Calculations on the splitting of surface-bound SiI3OC(CH3)(CHC(CH3)(O)) into surface-bound acac and SiI3 fragments on the RhSi(011) slab terminated by silicon (structure type MnP, cell edges b < a < c) (acac: acetylacetonate) with harmonic transition-state theory on RPBE//rev-vdW-DF2 (remark: a lower, chelated state may have been missed; only an estimate, as no saddle converged; a reactant or product has no intact minimum; further bonds break past the saddle) yield a log10 of the forward rate constant in s⁻¹ (200 °C) of 7.8, a log10 of the forward rate constant in s⁻¹ (300 °C) of 8.6 and a log10 of the forward rate constant in s⁻¹ (400 °C) of 9.2.

Calculations on a neutral Al atom on Ga's site in GaAs(111)B-2×2 free of foreign adsorbates (A = 1.66 nm² per surface cell) with r2SCAN+rVV10 (remark: this method missed its lab check) yield a segregation energy from the sixth atomic layer to the second atomic layer (negative if favourable) of 0.00 eV and a segregation energy from the sixth atomic layer to the fourth atomic layer (negative if favourable) of -0.01 eV.